formula	symmetry	system	functional	remark	electron work function [eV]	lab value
TiNbO₄ (010) surface	Pnc2	7.0 Å thick	PBEsol	-	4.6	-
RuAg₂ (111) surface	Fm-3m	3.6 Å thick	PBE	doubtful	4.4	-
indium bismuthide (001) surface	P4/nmm	5.0 Å thick	LDA	-	4.8	-
MgZnO2	Cmmm	(100) surface, 7.8 Å film	PBEsol	-	6.0	-
AlCu	R-3m	(10-10) surface, 5.6 Å film	PBEsol	-	4.3	-
PbSnO2	P4mm	sheet, 3 layers	LDA	doubtful	5.4	-
TaC	-	(001) film, about 13 Å thick	PBEsol	-	3.8	-
MnP-type nickel monosilicide (100) surface	-	7.8 Å thick	PBE	-	4.8	NiSi (Pnma): work function 4.82 eV